Computed values

formula; symmetry; case; functional; remark; result
MgCdGe; #216; under uniaxial strain of +1.5% in the [111] direction; HSE06; -; "strain energy per atom 1.053 meV per atom; uniaxial stress (tension positive) 1.423 GPa"
Hg3STe2; #1; -; MACE-MPA-0 (machine-learned potential); -; θD from elastic constants 108.7 K
Fe2AgAl3; #123; -; HSE06; -; ΔEf 0.07 eV atom⁻¹
SbTeO; I4/mmm; -; GGA-PBEsol; without LO-TO splitting; highest phonon wavenumber at q = 0 (without LO–TO splitting) 335 cm⁻¹